Calculated properties

* Ti5Se4(110)/Y2C3(110) interface: r²SCAN+rVV10 work of separation per unit area 1.37 J/m², d_min (film–substrate) 1.97 Å, ΔΦ (Ti5Se4 relative to Y2C3) 0.59 eV